formula	space group	case	functional	remark	result
Pt3In	P63/mmc	-	r2SCAN	-	DOS within ~0.4 eV of E_F 0.661 states/eV per atom
Zr2CoSi	Pmc21	(0 1 0)-oriented surface, d_slab = 15.9 Å	MS-PBEl	doubtful: it includes the strain energy of another functional's geometry	surface formation energy 2.04 J/m^2
TiSn2PtS8	P2/m	neutral S vacancy (next to 2 Sn and 1 Ti), 24-atom cell	LDA	-	DOS within ~0.4 eV of E_F 0.162 states/eV per atom
CuMoO4	Cmcm	(1 0 0)-oriented surface, d_slab = 8.4 Å	r2SCAN	doubtful	maximum atom-resolved spin moment 0.487 μ_B
Sr3CaHf4O12	Pm	-	HSE06	-	computed widest gap in the density of states around E_F 5.903 eV; computed E_LUMO − E_HOMO 5.903 eV
TiFeIrGa	F-43m	-	MACE-MPA-0 (machine-learned potential)	-	isotropic aggregate V_P 5.298 km/s; shear sound speed (polycrystalline) 2.779 km/s; θ_D from elastic constants 387.7 K
Zr2S3	P-31c	Ti substituting for Zr (site 2 of 3), sublattice concentration 1/16	PET-MAD-S 1.6 (machine-learned potential)	-	substitution energy E_sub 0.47 eV
SrPt2CuSi2	P-3m1	(10-10)-oriented surface, d_slab = 10.8 Å	r2SCAN	-	surface formation energy 1.60 J/m^2
BaCaZnBi2	Cmc21	Sn substituting for Bi (8-fold site), sublattice concentration 1/12	SG4	-	substitution energy E_sub 0.57 eV
Ca8Pd5AuZn2	Fmm2	-	HSE06	doubtful: it includes the strain energy of another functional's geometry	formation energy -0.65 eV atom⁻¹
TiVRuSn	F-43m	(110) surface, 4.4 Å film	r2SCAN	-	electron work function 4.27 eV
Co3IrAl2Ga2	Pmmm	-	PBEsol	-	net magnetization 0.02 μB per atom
K2UO4	I4/mmm	(0 0 1)-oriented surface, d_slab = 6.6 Å	HSEsol	doubtful: it includes the strain energy of another functional's geometry	surface formation energy 0.20 J/m^2
Sr2Ca2SbBiO	I4mm	-	HSE06	-	computed widest gap in the density of states around E_F 1.381 eV; computed E_LUMO − E_HOMO 1.381 eV
Sr4Pt2Au	R-3m	(10-11) surface, 8.8 Å film	HSE06	-	DOS within ~0.2 eV of E_F 0.539 states/eV per atom
EuCo2P2	I4/mmm	-	HISS	-	DOS within ~0.2 eV of E_F 0.297 states/eV per atom; spin polarisation near the Fermi level 13.61 %; maximum atom-resolved spin moment 6.841 μ_B
Re2STe3	P-1	-	PET-OMAD-S+D3(BJ) (machine-learned potential)	-	wavenumber of the lowest-lying optical phonon at the Brillouin zone centre (negative if imaginary) 86.74 cm-1
Zr2TiVS8	P2/m	Se substituting for S (site 4 of 4), sublattice concentration 1/16	r2SCAN+rVV10	-	DOS within ~0.4 eV of E_F 0.192 states/eV per atom; spin polarisation near the Fermi level 83.50 %; M_tot per cell 2.001 μ_B; maximum atom-resolved spin moment 1.486 μ_B
SiSe2	P21/c	Ir substituting for Si (site 2 of 2), sublattice concentration 1/8	BEEF-vdW	doubtful	substitution energy E_sub 2.34 eV
hexagonal PdTe	-	(10-10)-oriented surface, d_slab = 3.6 Å	r2SCAN	-	average nearest-neighbor distance 2.709 Å; slab thickness between the outermost nuclei 1.900 Å; minimum interatomic distance 2.709 Å
Rb2CaBr4	C2/m	S substituting for Br (next to 2 Ca), sublattice concentration 1/20	PBEsol	doubtful: two programs disagree under PBEsol	maximum atom-resolved spin moment 0.668 μ_B
HfIrSb	P-42m	-	PBEsol	-	DOS within ~0.4 eV of E_F 0.316 states/eV per atom; isotropic shear modulus μ (Hill approximation) 64.80 GPa; Hill Young's modulus E_H 170.6 GPa; elastic stiffness constant C11 254.3 GPa; elastic stiffness constant C12 108.9 GPa; elastic stiffness constant C13 108.3 GPa
LuScO2	R-3m	-	r2SCAN+D3(BJ)-ATM	-	formation energy -3.18 eV atom⁻¹
CoAuCuSn3	P-3m1	Fe substituting for Cu, sublattice concentration 1/6	PBEsol	-	DOS within ~0.4 eV of E_F 0.548 states/eV per atom; maximum atom-resolved spin moment 1.785 μ_B